First-principles data

r2SCAN+rVV10 gives Ni substituting for V in VN (I41md) (1 in 18) a net spin moment of the cell of 0.952 μB and a largest spin moment on one atom of 0.172 μB.
Hartree-Fock gives a niobium atom occupying a molybdenum lattice site in wolframite-type NiMoO₄ (1 in 4) a net spin moment of the cell of 7 μB and a largest spin moment on one atom of 1.871 μB.
PBEsol predicts that a neutral nickel antisite on the rhodium site in RhFeNi₂O₆ (R3) (40-atom cell) (remark: doubtful) has a net spin moment of the cell of 7 μB and a largest spin moment on one atom of 1.419 μB.
r2SCAN+rVV10 predicts that Ga substituting for Pt in β-PtO2 (Pnnm) (1 in 8) has a net spin moment of the cell of 0.920 μB and a largest spin moment on one atom of 0.068 μB.
r2SCAN gives V substituting for Te in Na2SiTeO6 (R3) (1 in 4) a net spin moment of the cell of 1 μB and a largest spin moment on one atom of 0.162 μB.
r2SCAN gives a zinc atom occupying a vanadium lattice site in orthorhombic InVO₄ (1 in 6) a net spin moment of the cell of 3 μB and a largest spin moment on one atom of 0.888 μB.
r2SCAN predicts that a neutral vacant thallium site in TlCdZrF₇ (Cmcm) (40-atom cell) has a net spin moment of the cell of 1 μB and a largest spin moment on one atom of 0.406 μB.
LDA predicts that a silicon atom occupying an aluminum lattice site (next to 3 P and 1 Sb) in Al₅PAsSb₃ (R3m) (1 in 20) (remark: doubtful: the moment doesn't fit the electron count, so bands are partly filled on this k-mesh) has a net spin moment of the cell of 0.555 μB and a largest spin moment on one atom of 0.178 μB.
mTASK gives a phosphorus atom occupying a copper lattice site in 2H-CuAlO₂ (1 in 8) (remark: doubtful: the moment doesn't fit the electron count, so bands are partly filled on this k-mesh) a net spin moment of the cell of 1 μB and a largest spin moment on one atom of 0.258 μB.
LDA gives a neutral vacant silicon site (site 1 of 7) in Si₇Ge₂Sn₅ (Cm) (42-atom cell) (remark: doubtful) a net spin moment of the cell of 0.259 μB and a largest spin moment on one atom of 0.049 μB.
r2SCAN gives a zinc atom occupying a bismuth lattice site in SrBi₂O₆ (P3̄1m) (1 in 6) a net spin moment of the cell of 3 μB and a largest spin moment on one atom of 0.379 μB.
HISS gives a neutral phosphorus antisite on the ruthenium site in RuFeP₂ (Pmc2₁) (32-atom cell) a net spin moment of the cell of 8.847 μB and a largest spin moment on one atom of 1.435 μB.
DD-RSH-CAM gives a bismuth atom occupying a silicon lattice site in chalcopyrite-type ZnSiP₂ (1 in 8) (remark: doubtful) a net spin moment of the cell of 0.500 μB and a largest spin moment on one atom of 0.049 μB.
r2SCAN+rVV10 gives a neutral vacant antimony site in CsKAgSb (P2₁/m) (32-atom cell) (remark: doubtful) a net spin moment of the cell of 0.500 μB and a largest spin moment on one atom of 0.029 μB.
r2SCAN gives a lutetium atom occupying a calcium lattice site in scheelite-type CaMoO₄ (12.5% Lu) a net spin moment of the cell of 1 μB and a largest spin moment on one atom of 0.228 μB.
WC gives a lithium atom occupying a beryllium lattice site in Sr₃BeN₂O (P4/mmm) (1 in 4) (remark: doubtful: the moment doesn't fit the electron count, so bands are partly filled on this k-mesh) a net spin moment of the cell of 0.556 μB and a largest spin moment on one atom of 0.116 μB.